Simulation summary

A missing nitrogen atom in beta-Si₃N₄ [P6₃/m, No. 176] (charge +2, spin 1/2, on the N site with 3 Si at a mean 1.73 Å, about Cs symmetry, nucleus: Si with 3 N at 1.68 Å, 3.5 Å from the atom with the most spin) was studied in r2SCAN on HSE06 geometries (remark: this charge is never the stable one; the isotropic part lacks core polarization), where its isotropic ²⁹Si hyperfine coupling a equals -95.1 MHz and its axial ²⁹Si hyperfine coupling b (A∥ = a + 2b) equals -12.9 MHz.

Within r2SCAN+rVV10//rev-vdW-DF2, the reaction Ta((CH3)3CN)(N(CH3)2)3(NH2)* → Ta((CH3)3CN)(HN(CH3)2)(N(CH3)2)2(NH)* on N-terminated ε-TaN(10-11) (remark: this method puts whole depositions too far uphill) is found to have a reaction energy (each species adsorbed separately) of -0.01 eV.